First-principles data

When the aqueous cleavage of the Si-Br bond of Si(SiH3)3-Br (a cluster model of silicon after a halogen's etch) by water (1 further explicit water, in pure water, associative path) is calculated with B3LYP-D4/C-PCM (remark: this method missed its lab check; rough, as its top isn't a saddle), the Gibbs energy rise at 25 °C (between the two points that set ωB97M-V's barrier) is 67.9 kJ/mol.